trigonal ordered Mg₀.₂₅Cd₀.₅Hg₀.₂₅Te in P3m1, trigonal, neutral missing tellurium atom (VTe) (next to 1 Hg and 3 Mg), supercell size: 32 atoms / r2SCAN / avg. 1NN radial relaxation around the defect (+ outward, − inward): -0.211 Å / maximum host-atom displacement: 1.918 Å
triclinic Ag3 As2 O8 in P1̄, triclinic, neutral missing silver atom (VAg) (5-fold site), supercell size: 26 atoms / r2SCAN / avg. 1NN radial relaxation around the defect (+ outward, − inward): 0.167 Å / maximum host-atom displacement: 0.501 Å
orthorhombic Cl1 Eu1 O3 Se1 in Pnma, orthorhombic, neutral missing oxygen atom (VO) (2-fold site), supercell size: 24 atoms / PBEsol / avg. 1NN radial relaxation around the defect (+ outward, − inward): 0.108 Å / maximum host-atom displacement: 0.459 Å
orthorhombic K1 O3 Ta1 in Cmmm, orthorhombic, neutral missing oxygen atom (VO) (site 2 of 3), supercell size: 40 atoms / r2SCAN / avg. 1NN radial relaxation around the defect (+ outward, − inward): 0.124 Å / maximum host-atom displacement: 0.124 Å
HfZr5NbN7 in R3m, neutral Zr vacancy (site 2 of 5), 42-atom cell / r2SCAN / avg. 1NN radial relaxation around the defect (+ outward, − inward): 0.083 Å / maximum host-atom displacement: 0.199 Å
monoclinic Ni3 Ru1 Si4 Ti4 in Pm, monoclinic, neutral ruthenium-on-titanium antisite defect (RuTi) (site 1 of 4), supercell size: 24 atoms / r2SCAN / avg. 1NN radial relaxation around the defect (+ outward, − inward): -0.022 Å / maximum host-atom displacement: 0.079 Å
SrAl2Te4 in I422, neutral Sr vacancy, 28-atom cell / r2SCAN / avg. 1NN radial relaxation around the defect (+ outward, − inward): -0.008 Å / maximum host-atom displacement: 0.099 Å
rhombohedral Al1 In1 Mg3 O6 in R3m, rhombohedral, neutral missing magnesium atom (VMg) (site 3 of 3), supercell size: 33 atoms / r2SCAN / avg. 1NN radial relaxation around the defect (+ outward, − inward): 0.202 Å / maximum host-atom displacement: 0.312 Å
tetragonal Al3 Co1 Rh2 in P4/mmm, tetragonal, neutral missing aluminum atom (VAl) (14-fold site), supercell size: 24 atoms / r2SCAN / avg. 1NN radial relaxation around the defect (+ outward, − inward): -0.015 Å / maximum host-atom displacement: 0.074 Å
Sn4As3S in Cmmm, neutral S-on-Sn antisite (next to 5 As and 1 S), 32-atom cell / r2SCAN / avg. 1NN radial relaxation around the defect (+ outward, − inward): 0.050 Å / maximum host-atom displacement: 0.284 Å
orthorhombic Ga1 K1 Sb4 in Pnma, orthorhombic, neutral missing potassium atom (VK), supercell size: 48 atoms / r2SCAN / avg. 1NN radial relaxation around the defect (+ outward, − inward): -0.019 Å / maximum host-atom displacement: 0.077 Å
VNiGa in I4mm, neutral Ni vacancy, 27-atom cell / r2SCAN / avg. 1NN radial relaxation around the defect (+ outward, − inward): -0.018 Å / maximum host-atom displacement: 0.113 Å
monoclinic Al3 As2 P1 in C2, monoclinic, neutral missing phosphorus atom (VP), supercell size: 48 atoms / r2SCAN / avg. 1NN radial relaxation around the defect (+ outward, − inward): -0.209 Å / maximum host-atom displacement: 0.341 Å
ZrTiNbN3 in C2/c, neutral Nb-on-Zr antisite, 36-atom cell / r2SCAN / avg. 1NN radial relaxation around the defect (+ outward, − inward): -0.004 Å / maximum host-atom displacement: 0.067 Å
tetragonal ordered Hf₀.₅Ti₁.₅Pd in P4mm, tetragonal, neutral hafnium-on-titanium antisite defect (HfTi) (site 1 of 3), supercell size: 24 atoms / r2SCAN / avg. 1NN radial relaxation around the defect (+ outward, − inward): 0.055 Å / maximum host-atom displacement: 0.079 Å
Mg3ZnO4 in Imm2, neutral O vacancy (site 1 of 3), 32-atom cell / HSE06 / avg. 1NN radial relaxation around the defect (+ outward, − inward): -0.033 Å / maximum host-atom displacement: 0.240 Å